Computed values

rev-vdW-DF2//r²SCAN+rVV10 run on H-covered diamond(001)-2×1, reaction H* + H* → H2(g) (recombinative desorption) at the two atoms of one dimer (C-H and C-H), in-plane supercell area 1.01 nm² (remark: r2SCAN+rVV10 missed its lab check on barriers; a spin crossing wasn't calculated; its electronic state is in doubt; the saddle may be that of another motion) finished: activation energy = 4.67 eV, barrier for the back reaction of the adsorbed products = 1.17 eV, Ea,overall incl. desorption (largest energy increase from any state to a later one) = 4.67 eV
r2SCAN run on Be_i in amorphous SiO2, charge q = 0, average of all cells (remark: a learned potential made the glass) finished: Bader charge of Be at the start of migration = 1.75 e, total magnetisation at the starting point of the migration path = 0 Bohr magnetons, nearest-neighbor distance of Be in the initial state of migration = 1.47 angstrom, lattice strain energy of the amorphous network before the migration jump = 8.50 eV
r2SCAN run on amorphous oxide of In and Ga in the atomic ratio 1:1, O atom (bonded to 3 In; 3.92 Å from the defect) at interstitial H (charge -1; as H on metal; nearest metals In at 1.8 Å, Ga at 2.3 Å, Ga at 2.9 Å, In at 3.0 Å and Ga at 3.2 Å) (remark: such values missed their lab check; a learned potential made the glass; usually not the lowest form at this charge) finished: ¹⁷O NMR quadrupolar coupling parameter C_Q = 5.87 MHz, η (EFG) = 0.65
DD-PBE0 on HSE06 geometries run on 4H-carborundum, B_i center, 4H polytype, charge +2, spin 1/2, about C3v symmetry, nucleus: Si with 4 C at 1.88 to 1.91 Å, 3.93 Å from the atom with the most spin, mean of 3 alike (remark: the isotropic part lacks core polarization) finished: ²⁹Si a_iso = -7.16 MHz, ²⁹Si anisotropic HFCC A_aniso (A∥ = A_iso + 2A_aniso) = -0.37 MHz
r²SCAN+rVV10 run on bare Cu(111), dicarbonyl(methylcyclopentadienyl)(nitrosyl)molybdenum adsorbed, 0.88 nm² cell finished: molecular E_ads, negative for exothermic adsorption = -1.28 eV
transition-state theory on rev-vdW-DF2//r²SCAN+rVV10 run on clean Mo(110) surface, reaction MoO2Cl2 → MoO2Cl* + Cl* at a full inhibitor layer of thiophene (bound by thiophene → C4H4S*; 2.6 per nm²), less one molecule per cell,, 1.54 nm² periodic slab, gas held at 10 Pa (remark: not checked against measurements; with estimated vibrations) finished: log10 of the forward turnover frequency in s⁻¹ at 400 °C, neglecting the reverse reaction = 4.2
B2GP-PLYP-D3(BJ)//ωB97X-D3(BJ) run on gaseous FeCp(OH)⁺, quartet, cation of: (cyclopentadienyl)(hydroxo)iron (remark: a ground state's spin is unsure) finished: E(sextet) − E(quartet) = -0.14 eV, ΔEel(quartet → doublet) = 0.29 eV
harmonic transition-state theory on optB88-vdW//rev-vdW-DF2 run on dissociation of adsorbed SiFI3 into adsorbed SiI3 and adsorbed F on the Si-terminated (021) surface of C49-TiSi2 (indexed with a < c < b) (remark: the same calculation in rev-vdW-DF2 missed its lab check on barriers; the surface itself rearranges; an adsorbate has partly split; the path may rise further; only an estimate, as no saddle converged) finished: log10 of the reverse rate constant in s⁻¹ at 300 °C, per site at unit coverages = 4.8
ωB97M-V//PBE0-D3(BJ) run on the gas-phase reaction AsMe2(iBu) → AsMe2 + iBu finished: bond dissociation energy at 298 K (as an enthalpy) = 261.7 kJ mol⁻¹, ΔG (298 K, 1 bar) = 205 kJ mol⁻¹, ΔG (500 K, 1 bar) = 165 kJ mol⁻¹, ΔG (700 K, 1 bar) = 125 kJ mol⁻¹
rev-vdW-DF2 run on elementary step Hf(NH2)I4* → Hf(NH)I4* + H* at the Hf/N-terminated (100) surface of HfN (remark: this method puts whole depositions too far uphill; the program warned about an electronic state) finished: ΔrE for separately adsorbed species = -0.24 eV
HSE06 on r²SCAN+rVV10 geometries run on antipolar o-phase of HfO2 with space group P 2_1/b 2_1/c 2_1/a (Pbca), polar-phase (001) in-plane lattice, ε∥ = -2%, this phase in its lowest-energy epitaxial orientation (remark: not checked against measurements) finished: HOMO energy relative to the polar Pca2_1 film, anion-aligned = -0.18 eV, conduction-band-minimum shift from the polar Pca21 film's value, anion-aligned = -0.29 eV
LAK on r²SCAN geometries run on a-In–Ga–Zn–O with cation ratio In:Ga:Zn = 2:3:1, Ga atom (bonded to 6 O at 1.90 to 2.12 Å), quenched sample no. 2, free of defects (remark: such values missed their lab check; a learned potential made the glass) finished: ⁷¹Ga quadrupolar coupling constant C_Q = 10.5 MHz